(NS2)(AsF6) (C2/m): calculated and measured properties

Density: measured: 2.66 g/cm³ (monoclinic, single crystal, 293 K, X-ray density, X-ray diffraction) | calculated: rev-vdW-DF2 2.78 g/cm³; r²SCAN+D3(BJ) 2.87 g/cm³; r²SCAN+D4 2.86 g/cm³; r²SCAN+rVV10 2.93 g/cm³; optB86b-vdW 2.81 g/cm³; HSE06+D3 2.697 g/cm³